Q: What does r²SCAN+rVV10 give for HfSn2PtS8 in P3m1 (under biaxial strain of +2.4% in the (0001) plane)?
A: The median of the optical transition energies is 4.575 eV, the total energy per atom referenced to zero strain is 13.56 meV atom⁻¹ and the average in-plane stress (tensile positive) is 4.059 GPa.

Task: estimate the BEEF-vdW result for MgCd5S4Te2 in P3m1.
Answer: incompressibility 42 GPa

Task: estimate the SOGGA11 result for yttrium monocarbide in Cmcm.
Answer: density of states within about 0.2 eV of the Fermi energy 0.421 states/eV per atom and Fermi-surface average of vF 4.927 10⁵ m/s

Task: estimate the DFT (LDA) result for NbMoSe4 in P-3m1.
Answer: volume per atom 20.2 Å³/atom

Q: What does SevenNet-l3i5 (machine-learned potential) give for KScS2 in P63/mmc (remark: without LO-TO splitting)?
A: The highest Γ-point phonon frequency is 361 cm-1.

Q: What does DFT (r2SCAN) give for SnGe4SiN8 in I-4?
A: The volume per atom is 11.6 Å³/atom.

Task: estimate the hybrid DFT (HSE06) result for WInO4 in P-3m1.
Answer: unit cell dimension a 5.895 Å, cell length c 7.570 Å, D_calc 5.287 g/cm³, nearest-neighbor distance averaged over all atoms 1.903 Å, shortest W–neighbor distance in the first coordination shell 1.736 Å and distance from W to its farthest first-shell neighbor 1.789 Å

Q: What does GLLB-SC give for Cu3AgTiTe4 in I222 (under biaxial strain of -1.6% in the (001) plane)?
A: The direction-averaged hole mass mh (harmonic mean) is 0.846 m_0.

Q: What does DFT (r2SCAN) give for ScFeC2 in Amm2?
A: The net magnetic moment μ is 0.40 Bohr magnetons per atom.

Task: estimate the PBEsol+SOC result for PrAgAl3 in I4mm (+1.5% biaxial strain in the (100) plane).
Answer: net magnetic moment μ 0.44 Bohr magnetons per atom

Q: What does N12 give for Ba3Ge4 in Immm?
A: The density of states within about 0.2 eV of the Fermi energy is 0.639 states/eV per atom.

Q: What does PET-OMat-S (machine-learned potential) give for Ni4AgAl5 in P4/mmm (remark: without LO-TO splitting)?
A: The highest Γ-point phonon frequency is 356 cm-1.

Q: What does DFT (PBEsol) give for Ga2B3N3P2 in I-4m2 (P = 3 GPa)?
A: The volumetric strain is -1.600 %.

Q: What does PET-OMat-S (machine-learned potential) give for Zr5Al2C3 in R-3m?
A: The volume per atom is 16.6 Å³/atom.

Task: estimate the r²SCAN+rVV10 result for ScPt7 in Fm-3m (remark: doubtful).
Answer: density of states within about 0.2 eV of the Fermi energy 0.952 states/eV per atom

Q: What does DFT (r2SCAN) give for Fr2Pd2Br3Cl3 in R-3m?
A: The volume per atom is 27.8 Å³/atom.